DFT results

At the PBE0@PBE level, SnSiO4 (space group P21/c) shows a computed bandgap energy of 4.72 eV. At the r²SCAN+D3(BJ) level, SrZn2As2 (space group #164) shows a computed bandgap energy of 0.78 eV. According to r2SCAN meta-GGA, VO2 (vanadium dioxide) (space group #139) has a computed bandgap energy of 0.00 eV. In experiments on VO2 (monoclinic), the band gap is 0.7 eV (semiconducting phase below 68 C). At the HSEsol level, a 2D sheet of Sb2Te2S shows a computed bandgap energy of 1.03 eV. At the PBE0@PBE level, rock-salt sodium bromide (+3% uniaxial strain along [001]) shows a computed bandgap energy of 5.89 eV. When unstrained NaBr (Fm-3m) is measured, the band gap is 7.7 eV (single crystal). At the r2SCAN meta-GGA level, TiPBr (space group #156) (-1% biaxial strain in the (0001) plane) shows a computed bandgap energy of 1.26 eV. At the HSE06@PBE level, Cs2LiIrC6N6 (space group #225) (+3.6% biaxial strain in the (001) plane, other dimensions held) shows a computed bandgap energy of 6.48 eV. According to PBE+D3(BJ), LiScS2 (space group #156) (+1.5% biaxial strain in the (0001) plane, other dimensions held) has a computed bandgap energy of 0.88 eV.